crystal  system  functional  remark  result
CCH2CC(O)O adsorbed on Ir(100)  -  rev-vdW-DF2  -  d(C_ads–Ir_surf), shortest 1.93 Å; d(O_ads–Ir_surf), shortest 2.12 Å; max. C-C bond length (adsorbate) 1.54 Å; r(C–H) within the adsorbate 1.10 Å; longest C-O bond length in the adsorbate 1.42 Å
CF₂ on clean IrO₂(110)  molecular adsorption, coverage 0.83 nm⁻²  rev-vdW-DF2  the thin slab distorts; at best metastable, as a reacted form is lower in r2SCAN+rVV10  length of the shortest adsorbate-to-surface C-Ir bond 2.10 Å